DFT results

## InGaZnO4 (amorphous, low density, 5.24 g/cm³), O atom (neighbours Zn at 1.93 Å (which has 4 O), In at 2.10 Å (6 O), Zn at 2.11 Å (5 O), In at 2.16 Å (5 O)), defect-free, quenched sample 2, 1 eV broadening, energy scale calibrated to ZnO's measured peak
r²SCAN with half a core hole results
remark: not checked against measurements; a learned potential made the glass
oxygen K-edge photoabsorption cross section at peak 1 of 3: 1.00 Mb
O K-edge XANES peak height (absolute cross section, 2nd of 3 peaks): 1.06 Mb
O K-edge absorption cross section at the 3rd of 3 peaks: 0.93 Mb